the aqueous species MoO₂(C₂O₄)(OH)(H₂O)⁻ (distorted octahedral, singlet, ligand bound by 2 carboxyl O; ligand, in any protonation state: oxalate) was studied in ωB97M-V/SMD//B3LYP-D4 with no outer waters, where its lowest molybdenum–carboxyl oxygen Wiberg bond order equals 0.33, its maximum bond order (Wiberg) between Mo and a coordinated carboxyl O equals 0.45, its smallest Mo–O Wiberg index among the oxo groups equals 1.72, its largest Wiberg bond order between Mo and an oxo ligand equals 1.75, its Wiberg bond index (WBI) between Mo and the hydroxo ligand equals 0.79 and its Wiberg bond index (WBI) of the Mo–water bond equals 0.15.